We ran r2SCAN shifted to the HSE06 gap + spin-orbit coupling on trigonal Rb<sub>2</sub>PtC<sub>2</sub> in No. 164 and found that its n(E ⊥ c) at 589 nm is 2.07 and its refractive index for 589 nm light polarised parallel to the c-axis is 4.90.
When CaMg2WO6 in R3 is calculated with r2SCAN shifted to the HSE06 gap, the n(E ⊥ c) at 589 nm is 2.03 and the refractive index for 589 nm light polarised parallel to the c-axis is 2.00.
When trigonal PmCrWO<sub>6</sub> in No. 163 is calculated with r2SCAN+U shifted to the HSE06 gap, the n(E ⊥ c) at 589 nm is 2.21 and the refractive index for 589 nm light polarised parallel to the c-axis is 2.12.
We ran r2SCAN shifted to the HSE06 gap on tetragonal CdTh<sub>2</sub>N<sub>2</sub>Se<sub>2</sub> in No. 137 and found that its n(E ⊥ c) at 589 nm is 2.94 and its refractive index for 589 nm light polarised parallel to the c-axis is 2.87.
We ran r2SCAN shifted to the HSE06 gap on rhombohedral NaCa<sub>3</sub>OsO<sub>6</sub> in No. 167 and found that its n(E ⊥ c) at 589 nm is 2.21 and its refractive index for 589 nm light polarised parallel to the c-axis is 2.18.
When CaHfO3 in R-3 is calculated with r2SCAN shifted to the HSE06 gap, the n(E ⊥ c) at 589 nm is 1.94 and the refractive index for 589 nm light polarised parallel to the c-axis is 1.88.
When CaAl2Si2O8 in P-1 is calculated with r2SCAN shifted to the HSE06 gap, the RI at 589 nm (36° from the c axis) is 1.56, the index of refraction at 589 nm along a principal axis tilted 27° from b is 1.58 and the RI at 589 nm (54° from the c axis) is 1.58.
When trigonal HgInSI in No. 156 is calculated with r2SCAN+rVV10 shifted to the HSE06 gap, the n(E ⊥ c) at 589 nm is 2.71 and the refractive index for 589 nm light polarised parallel to the c-axis is 3.15.
When orthorhombic ScTeCl in No. 59 is calculated with r2SCAN+rVV10 shifted to the HSE06 gap, the n (E ∥ a, λ = 589 nm) is 3.08, the b-axis refractive index at 589 nm is 3.28 and the refractive index for 589 nm light polarised parallel to the c-axis is 2.57.
When monoclinic Ba<sub>2</sub>Ca(PO<sub>4</sub>)<sub>2</sub> in No. 12 is calculated with r2SCAN shifted to the HSE06 gap, the RI at 589 nm (10° from the c axis) is 1.62, the b-axis refractive index at 589 nm is 1.62 and the real part of the refractive index at 589 nm with the electric field 25° off the a axis is 1.63.
When orthorhombic C<sub>12</sub>H<sub>16</sub>N<sub>6</sub>Zn in No. 70 is calculated with r2SCAN+rVV10 shifted to the HSE06 gap, the n (E ∥ a, λ = 589 nm) is 1.60, the b-axis refractive index at 589 nm is 1.75 and the refractive index for 589 nm light polarised parallel to the c-axis is 2.07.
We ran r2SCAN shifted to the HSE06 gap on LiNbO3-type LiTaO<sub>3</sub> and found that its n(E ⊥ c) at 589 nm is 2.14 and its refractive index for 589 nm light polarised parallel to the c-axis is 2.11. As measured, it has a refractive index of 2.183 (single crystal, in the basal plane, typical value) and a refractive index of 2.18 (point group 3m, along c, 303 K).
We ran r2SCAN+rVV10 shifted to the HSE06 gap on triclinic C<sub>11</sub>H<sub>9</sub>N<sub>5</sub>OS in No. 2 and found that its real part of the refractive index at 589 nm with the electric field 16° off the a axis is 1.67, its RI at 589 nm (35° from the c axis) is 1.91 and its index of refraction at 589 nm along a principal axis tilted 11° from b is 2.06.
When tetragonal MnAl<sub>2</sub>Te<sub>4</sub> in No. 121 is calculated with r2SCAN+rVV10 shifted to the HSE06 gap, the n(E ⊥ c) at 589 nm is 2.92 and the refractive index for 589 nm light polarised parallel to the c-axis is 2.98.
When C13H13N3O5 in P-1 is calculated with r2SCAN+rVV10 shifted to the HSE06 gap, the real part of the refractive index at 589 nm with the electric field 35° off the a axis is 1.80, the RI at 589 nm (36° from the c axis) is 2.05 and the index of refraction at 589 nm along a principal axis tilted 44° from b is 5.52.
When monoclinic C<sub>5</sub>H<sub>6</sub>S<sub>4</sub> in No. 15 is calculated with r2SCAN+rVV10 shifted to the HSE06 gap, the RI at 589 nm (26° from the c axis) is 2.10, the b-axis refractive index at 589 nm is 2.11 and the real part of the refractive index at 589 nm with the electric field 32° off the a axis is 2.63.
We ran r2SCAN shifted to the HSE06 gap + spin-orbit coupling on KTlBr2 in P4/mmm and found that its n(E ⊥ c) at 589 nm is 2.09 and its refractive index for 589 nm light polarised parallel to the c-axis is 2.10.
When monoclinic Na<sub>3</sub>CdSbSe<sub>4</sub> in No. 14 is calculated with r2SCAN+rVV10 shifted to the HSE06 gap, the b-axis refractive index at 589 nm is 2.54, the refractive index along a* (λ = 589 nm) is 2.77 and the refractive index for 589 nm light polarised parallel to the c-axis is 2.85.
When K3Bi2ScSe6 in C2/m is calculated with r2SCAN+rVV10 shifted to the HSE06 gap, the refractive index at 589 nm normal to the ab plane is 2.79, the n (E ∥ a, λ = 589 nm) is 3.43 and the b-axis refractive index at 589 nm is 3.43.
When Hg(IO3)2 in P21 is calculated with r2SCAN+rVV10 shifted to the HSE06 gap, the real part of the refractive index at 589 nm with the electric field 33° off the a axis is 2.13, the RI at 589 nm (46° from the c axis) is 2.16 and the b-axis refractive index at 589 nm is 2.21.
We ran r2SCAN+rVV10 shifted to the HSE06 gap on Cs3Ce2DyS6 in C2/m and found that its refractive index at 589 nm normal to the ab plane is 2.02, its n (E ∥ a, λ = 589 nm) is 2.10 and its b-axis refractive index at 589 nm is 2.10.
We ran r2SCAN+rVV10 shifted to the HSE06 gap on KGaAl2Br8 in R-3 and found that its n(E ⊥ c) at 589 nm is 1.89 and its refractive index for 589 nm light polarised parallel to the c-axis is 1.88.
We ran r2SCAN+rVV10 shifted to the HSE06 gap on RaSe3 in P-421m and found that its n(E ⊥ c) at 589 nm is 2.98 and its refractive index for 589 nm light polarised parallel to the c-axis is 2.81.
When CsTlMgBr4 in P21/m is calculated with r2SCAN+rVV10 shifted to the HSE06 gap, the b-axis refractive index at 589 nm is 1.86, the RI at 589 nm (almost normal to the bc plane) is 1.90 and the RI at 589 nm (7° from the c axis) is 1.92.
We ran r2SCAN shifted to the HSE06 gap on orthorhombic PbZrF<sub>6</sub> in No. 67 and found that its n (E ∥ a, λ = 589 nm) is 1.70, its b-axis refractive index at 589 nm is 1.72 and its refractive index for 589 nm light polarised parallel to the c-axis is 1.71.
We ran r2SCAN shifted to the HSE06 gap on orthorhombic CuRhSnSe<sub>4</sub> in No. 74 and found that its n (E ∥ a, λ = 589 nm) is 3.95, its b-axis refractive index at 589 nm is 4.53 and its refractive index for 589 nm light polarised parallel to the c-axis is 4.33.
When trigonal GdInTeO<sub>6</sub> in No. 149 is calculated with r2SCAN shifted to the HSE06 gap, the n(E ⊥ c) at 589 nm is 1.94 and the refractive index for 589 nm light polarised parallel to the c-axis is 1.89.
We ran r2SCAN+rVV10 shifted to the HSE06 gap on NH4CH2NS2 in Pca21 and found that its n (E ∥ a, λ = 589 nm) is 1.83, its b-axis refractive index at 589 nm is 1.99 and its refractive index for 589 nm light polarised parallel to the c-axis is 2.04.
When orthorhombic NaPaSe<sub>2</sub>S in No. 63 is calculated with r2SCAN+rVV10 shifted to the HSE06 gap, the n (E ∥ a, λ = 589 nm) is 3.31, the b-axis refractive index at 589 nm is 2.77 and the refractive index for 589 nm light polarised parallel to the c-axis is 3.15.
We ran r2SCAN+rVV10 shifted to the HSE06 gap on monoclinic C<sub>15</sub>H<sub>22</sub>O in No. 4 and found that its b-axis refractive index at 589 nm is 1.63, its real part of the refractive index at 589 nm with the electric field 26° off the a axis is 1.65 and its RI at 589 nm (19° from the c axis) is 1.77.
We ran r2SCAN+rVV10 shifted to the HSE06 gap on monoclinic CsPrTiS<sub>4</sub> in No. 11 and found that its refractive index at 589 nm normal to the ab plane is 2.34, its b-axis refractive index at 589 nm is 2.39 and its n (E ∥ a, λ = 589 nm) is 2.48.
We ran r2SCAN shifted to the HSE06 gap on tetragonal Na<sub>5</sub>YW<sub>4</sub>O<sub>16</sub> in No. 88 and found that its n(E ⊥ c) at 589 nm is 1.86 and its refractive index for 589 nm light polarised parallel to the c-axis is 1.87.